## reaction N(CH3)2* + NH3* → HN(CH3)2* + NH2* on Mo/N-terminated β-Mo2N(001)
harmonic transition-state theory on optB88-vdW//rev-vdW-DF2 results
remark: the same calculation in rev-vdW-DF2 missed its lab check on barriers; the program warned about an electronic state
log10 of the forward rate constant in s⁻¹ at 200 °C, per site at unit coverages: 11.5
log10 of the forward rate constant in s⁻¹ at 300 °C, per site at unit coverages: 11.6
log10 of the forward rate constant in s⁻¹ at 400 °C, per site at unit coverages: 11.6